formula	symmetry	system	theory	remark	result
MgHf3N4	No. 139	uniaxially strained by +1.5% along [001]	DFT (r2SCAN)	-	average DOS within approximately ±0.2 eV of the Fermi level 0.189 states/eV per atom; total energy per atom referenced to zero strain 3.370 meV atom⁻¹; uniaxial stress (+ tensile, − compressive) 6.641 GPa
CsTcBr6	No. 166	constrained to the CsTcCl6 lattice	DFT (PBEsol)	-	average DOS within approximately ±0.2 eV of the Fermi level 0.796 states/eV per atom
YFe2C6	No. 162	-	DFT-LDA	doubtful: the cell's symmetry or starting geometry may have kept it from a lower structure	average DOS within approximately ±0.2 eV of the Fermi level 0.532 states/eV per atom
LaAu4Pb3	No. 123	-	HISS	doubtful	average DOS within approximately ±0.2 eV of the Fermi level 0.269 states/eV per atom
Hf2NiSi2	No. 12	(001)-plane biaxial strain: -1.2%	DFT-LDA	-	average DOS within approximately ±0.2 eV of the Fermi level 0.533 states/eV per atom
FeCu2Ga	No. 225	at 6 GPa	optB86b-vdW+SOC	-	average DOS within approximately ±0.2 eV of the Fermi level 1.091 states/eV per atom; largest local spin magnetic moment μ_spin 2.575 μB; highest atom-resolved orbital moment mL in absolute value 0.112 μB
LuVF6	No. 225	-	TPSS	doubtful: the average over energy may be far from the value at the Fermi level itself, and can even change the other way	average DOS within approximately ±0.2 eV of the Fermi level 0.930 states/eV per atom
CoAuIn	Imma	-	DFT (PBEsol)	doubtful	average DOS within approximately ±0.2 eV of the Fermi level 0.915 states/eV per atom